formula, system, method, remark, "min. d(W–Ge), adsorbate W to surface Ge [Å]", "min. d(Cl–Ge), adsorbate Cl to surface Ge [Å]", largest change in W–Cl bond distance upon adsorption [Å], largest change in W–O bond distance upon adsorption [Å]
"WOCl₄ adsorbate on a bare germanium (100) substrate, p(2×2) buckled-dimer surface", "adsorbed as the whole molecule, 0.78 per square nanometre", r²SCAN+rVV10, "at best metastable, as a reacted form is lower in r2SCAN+rVV10", 2.59, 2.35, 0.323, 0.032